{"compound": "Rh2O3(II)-type ferric oxide (100)", "system": "13.8 Å thick film", "method": "HSE06 hybrid DFT", "highest spin moment of any atom [μ_B]": 4.189}